- the gas-phase reaction [Zn(OH)2]2 → 2 Zn(OH)2: a collision-limit estimate on CCSD(T)//PBE0-D3(BJ) (remark: not checked against measurements) log10(k∞,max/s⁻¹) at 200 °C -0.5, log10(k∞,max/s⁻¹) at 300 °C 2.7, log10(k∞,max/s⁻¹) at 400 °C 5.0